Calculated properties

[DD-r²SCAN] GaN, substitutional Li on the Ga site adjacent to the N vacancy (Li_Ga–V_N), net spin 1 μB at charge 0 and 0 μB at charge -1, in a metastable form at charge -1 (remark: one charge is never the lowest (negative U); such values missed their lab check): classical (Franck-Condon) emission energy for radiative electron capture at charge 0 = 1.15 eV, vertical optical ionization energy, electron to the conduction band, initial charge state -1 = 3.11 eV, vertical emission energy for radiative capture of a hole by the defect in charge state -1 = 0.58 eV, vertical optical transition energy for hole ionization at q = 0 = 2.55 eV
[HSE06] low quartz (SiO2), substitutional C on the O site (C_O), net spin 0 μB at charge +2 and 1 μB at charge +1 (remark: one charge is never the lowest (negative U); such energies were too low in their lab check): classical (Franck-Condon) emission energy for radiative electron capture at charge +2 = 4.01 eV, vertical optical ionization energy, electron to the conduction band, initial charge state +1 = 7.10 eV, vertical emission energy for radiative capture of a hole by the defect in charge state +1 = 0.72 eV, vertical optical transition energy for hole ionization at q = +2 = 3.81 eV
[HSE06] monoclinic HfO2 (space group P21/c), vacancy of O, on the O site with 3 Hf neighbours at a mean 2.08 Å, net spin 1 μB at charge +1 and 0 μB at charge 0, in a metastable form at charge 0 (remark: the host also self-traps holes; such energies were too low in their lab check): vertical emission energy for radiative capture of a hole by the defect in charge state 0 = 3.04 eV, vertical optical transition energy for hole ionization at q = +1 = 5.12 eV
[r²SCAN] β-Si3N4 (space group P63/m, #176), N interstitial (N_i), net spin 1 μB at charge 0 and 0 μB at charge -1, in a metastable form at charge -1 (remark: such energies were too low in their lab check): classical (Franck-Condon) emission energy for radiative electron capture at charge 0 = 1.82 eV, vertical optical ionization energy, electron to the conduction band, initial charge state -1 = 3.72 eV, vertical emission energy for radiative capture of a hole by the defect in charge state -1 = 1.27 eV, vertical optical transition energy for hole ionization at q = 0 = 3.16 eV
[DD-r²SCAN] Si, B at a substitutional site adjacent to In at a substitutional site (B_Si–In_Si), net spin 1 μB at charge -1 and 0 μB at charge -2 (remark: the pair isn't bound at some charges; such values missed their lab check): classical (Franck-Condon) emission energy for radiative electron capture at charge -1 = 0.34 eV, vertical optical ionization energy, electron to the conduction band, initial charge state -2 = 0.64 eV, vertical emission energy for radiative capture of a hole by the defect in charge state -2 = 0.51 eV, vertical optical transition energy for hole ionization at q = -1 = 0.81 eV